Calculated properties

formula & symmetry & case & functional & calculated E$_{g}$ (direct) [eV] \\
\hline
AlB$_{2}$N$_{3}$ & Cm, No. 8 & at 5 GPa & r2SCAN+rVV10 & 3.859 \\